Computed values

With r²SCAN, we obtain for LaMnS3 [Pnma] a barycentre of the filled part of the S 3p band referenced to the Fermi energy of -3.11 eV.
With r²SCAN, we obtain for RuSi2Y5 [No. 55] a density of electronic states at ε_F of 0.71 per eV per atom.
With r²SCAN+rVV10, we obtain for zinc tetracyanidoborate [No. 164] a modulus of rigidity (G) of 8.3 GPa, a Young modulus of 22.0 GPa, a Poisson's ratio of 0.33, a mass density of 1.73 g/cc, a bulk modulus of 20.8 GPa and an elastic anisotropy index Aᵁ of 2.0.
Calculations on IrLaSn [No. 189] with r²SCAN yield a reflection dip wavelength λ_dip of 520 nm and a reflectance at the dip of 46 %.
With r²SCAN, we obtain for Sn2Sr [No. 227] a shortest Sn–Sn distance of 3.18 angstrom and a minimum Sr–Sn interatomic distance of 3.73 angstrom.
With r²SCAN shifted to the HSE06 gap, we obtain for CaGe2S4 [Pnma] a calculated absorption onset relative to the band gap of 0.36 eV, an absorption threshold for vertical transitions at α = 10 μm⁻¹ of 2.94 eV, a direct absorption coefficient at 589 nm of 0.00 per μm and a maximum theoretical PV efficiency for a 0.5-micrometer-thick absorber (direct absorption only) of 9.6 %.
With r²SCAN+rVV10 shifted to the HSE06 gap, we obtain for Br2Ca2S [No. 166] an absorption threshold for vertical transitions at α = 1 μm⁻¹ of 5.37 eV, a calculated absorption onset relative to the band gap of 0.77 eV, an absorption threshold for vertical transitions at α = 10 μm⁻¹ of 5.39 eV, a direct absorption coefficient at 589 nm of 0.00 per μm and a maximum theoretical PV efficiency for a 0.5-micrometer-thick absorber (direct absorption only) of 0.0 %.
With r²SCAN+rVV10, we obtain for Ba2FeSe3 [No. 62] an EFG V_zz (Fe) of -13.2 ×10²¹ V/m² and a Fe quadrupolar asymmetry parameter η_Q of 0.09.
Calculations on B2BaIrRu [No. 119] with r²SCAN yield an absorptive part of the interband relative permittivity at 3 eV of 9.1 and an absorptive part of the interband relative permittivity at 5 eV of 7.6.
Calculations on Cl7CsPb3 [No. 12] with r²SCAN shifted to the HSE06 gap + SOC yield a zero-frequency electronic refractive index of 2.08, a clamped-ion dielectric permittivity ε(∞) of 4.32, a refractive index at 589 nm of 2.18, an optical birefringence (λ → ∞) of 0.096, a refractive-index anisotropy at 589 nm of 0.130 and a constringence of 14.
With r²SCAN, we obtain for Al4AuPt3Sr2 [No. 115] a n(Pt 5d) per atom summed over filled states of 9.2, a barycentre of the filled part of the Pt 5d band referenced to the Fermi energy of -3.67 eV, a n(Au 5d) per atom summed over filled states of 9.6, a barycentre of the filled part of the Au 5d band referenced to the Fermi energy of -5.55 eV, a n(Al 3p) per atom summed over filled states of 2.3 and a barycentre of the filled part of the Al 3p band referenced to the Fermi energy of -3.28 eV.
With r²SCAN+U, we obtain for CaFeO6SnSr [No. 216] an absorption cross section per unit volume of a small sphere in water from 400 to 700 nm of 8.2 μm²/μm³ and an absorption cross section per unit volume of a small sphere in water from 700 to 1350 nm of 20 μm²/μm³.